Calculated properties

## HCOOH adsorbed on Ru(0001) precovered with 1.3 dmpd per nm², 1.59 nm² cell, dmpd: 2,4-dimethylpentadienyl
RPBE//rev-vdW-DF2 results
remark: the same calculation in rev-vdW-DF2 missed its lab check on clean surfaces; the clean surface's cell may differ in width
change in adsorption energy from the clean surface (positive if weaker): 0.09 eV

## additional Zn adatom on Rh(111) already carrying 15.9 Zn atoms/nm², 1.57 nm² cell
rev-vdW-DF2 results
remark: this method missed its lab check on clean surfaces; the clean surface's cell may differ in width
change in adsorption energy from the clean surface (positive if weaker): 1.27 eV

## Ir(acac)(CO)2 adsorbed on Ir(111) precovered with 3.7 NH per nm², 1.61 nm² cell, acac: acetylacetonate
optB88-vdW//rev-vdW-DF2 results
remark: the same calculation in rev-vdW-DF2 missed its lab check on clean surfaces; the layer has a lower arrangement that the search missed; the search may have missed a lower arrangement of the layer
change in adsorption energy from the clean surface (positive if weaker): 0.33 eV

## H2O* on Cl-precovered Mo(110), 8.9 Cl nm⁻², 1.12 nm² cell
rev-vdW-DF2 results
remark: this method missed its lab check on clean surfaces; it binds differently on the clean surface
change in adsorption energy from the clean surface (positive if weaker): 0.53 eV